Computed values

LAK on r²SCAN geometries gives a metal with a share of the trapped electrons at an O vacancy (charge 0) in a-In–Ga–Zn–O with cation ratio In:Ga:Zn = 1:1:2 (remark: such values missed their lab check; a learned potential made the glass; some sites may ionize in a larger cell; some sites include a lasting rearrangement of the glass) a mean absolute ⁶⁷Zn quadrupolar coupling constant C_Q over 10 sites where that atom is Zn of 19.6 MHz, a lower end of the range of ⁶⁷Zn C_Q magnitudes across 10 sites occupied by zinc of 9.2 MHz, a ⁶⁷Zn NMR quadrupolar coupling magnitude abs(C_Q), highest of 10 Zn sites of 40.1 MHz and a spread (1 s.d.) in the absolute value of the nuclear quadrupole coupling constant C_Q of ⁶⁷Zn among 10 sites where the atom is zinc of 10.7 MHz. HSE06 on r²SCAN geometries predicts that the nearest metal to an H on metal at an O vacancy holding one H (charge -1; with two electrons trapped on metals) in gallium zinc oxide (amorphous, 1 Ga per 2 Zn) (remark: such values missed their lab check; a learned potential made the glass; some sites may ionize in a larger cell; some sites include a lasting rearrangement of the glass; most sites are probably less stable than at charge +1) has a mean absolute ⁶⁷Zn quadrupolar coupling constant C_Q over 13 sites where that atom is Zn of 25.9 MHz, a lower end of the range of ⁶⁷Zn C_Q magnitudes across 13 sites occupied by zinc of 7.3 MHz, a ⁶⁷Zn NMR quadrupolar coupling magnitude abs(C_Q), highest of 13 Zn sites of 56.6 MHz, a spread (1 s.d.) in the absolute value of the nuclear quadrupole coupling constant C_Q of ⁶⁷Zn among 13 sites where the atom is zinc of 13.2 MHz, an average magnitude of C_Q(⁷¹Ga) over 10 such Ga sites of 22.4 MHz and a ⁷¹Ga QCC magnitude (C_Q), min. of 10 sites where the metal is Ga of 12.4 MHz. LAK on r²SCAN geometries gives the metal atom (of those within 4 Å) whose 1s level changes most at interstitial H (charge +1) in InGaZnO$_{4}$ quenched into the amorphous state at 3 K ps⁻¹ (remark: such values missed their lab check; a learned potential made the glass; most sites include a lasting rearrangement of the glass) a mean absolute ⁶⁷Zn quadrupolar coupling constant C_Q over 7 sites where that atom is Zn of 25.9 MHz, a lower end of the range of ⁶⁷Zn C_Q magnitudes across 7 sites occupied by zinc of 17.1 MHz, a ⁶⁷Zn NMR quadrupolar coupling magnitude abs(C_Q), highest of 7 Zn sites of 44.5 MHz and a spread (1 s.d.) in the absolute value of the nuclear quadrupole coupling constant C_Q of ⁶⁷Zn among 7 sites where the atom is zinc of 9.1 MHz. HSE06 on r²SCAN geometries predicts that the metal atom (of those within 4 Å) whose 1s level changes most at an O vacancy (charge +2) in amorphous In-Ga-Zn oxide (In:Ga:Zn = 1:3:6) (remark: such values missed their lab check; a learned potential made the glass; some sites aren't minima in HSE06; some sites include a lasting rearrangement of the glass) has a mean absolute ⁶⁷Zn quadrupolar coupling constant C_Q over 24 sites where that atom is Zn of 45.1 MHz, a lower end of the range of ⁶⁷Zn C_Q magnitudes across 24 sites occupied by zinc of 13.1 MHz, a ⁶⁷Zn NMR quadrupolar coupling magnitude abs(C_Q), highest of 24 Zn sites of 59.2 MHz, a spread (1 s.d.) in the absolute value of the nuclear quadrupole coupling constant C_Q of ⁶⁷Zn among 24 sites where the atom is zinc of 14.4 MHz, a ⁶⁷Zn quadrupole coupling constant magnitude C_Q averaged over the 17 sites where the ⁶⁷Zn bonds to 3 O of 53.3 MHz and a ⁶⁷Zn quadrupole coupling constant magnitude C_Q averaged over the 7 sites where the ⁶⁷Zn bonds to 4 O of 25.3 MHz. LAK on r²SCAN geometries gives the nearest metal to an H on metal at an O vacancy holding one H (charge +1) in a-In–Ga–Zn–O with cation ratio In:Ga:Zn = 5:1:3 (remark: such values missed their lab check; a learned potential made the glass; some sites include a lasting rearrangement of the glass) a mean absolute ⁶⁷Zn quadrupolar coupling constant C_Q over 6 sites where that atom is Zn of 20.8 MHz, a lower end of the range of ⁶⁷Zn C_Q magnitudes across 6 sites occupied by zinc of 12.5 MHz, a ⁶⁷Zn NMR quadrupolar coupling magnitude abs(C_Q), highest of 6 Zn sites of 39.2 MHz and a spread (1 s.d.) in the absolute value of the nuclear quadrupole coupling constant C_Q of ⁶⁷Zn among 6 sites where the atom is zinc of 9.9 MHz.